DFT results

* amorphous gallium-zinc oxide (1:2 Ga:Zn), O atom (bonded to 4 Zn; 2.61 Å from the defect) at interstitial H (charge -1; as H on metal; nearest metals Zn at 1.6 Å, Zn at 2.0 Å, Zn at 2.7 Å, Zn at 2.9 Å and Zn at 3.0 Å): r2SCAN meta-GGA (remark: not checked against measurements; a learned potential made the glass; usually not the lowest form at this charge; includes a lasting rearrangement of the glass; without the cell's charged background, about 0.2 eV higher per unit of positive charge; with the core hole its sign may differ) initial-state O 1s binding-energy shift (relative to its element's mean in the defect-free film) -0.21 eV, initial-state O 1s binding-energy shift (relative to the same atom without the defect) 0.10 eV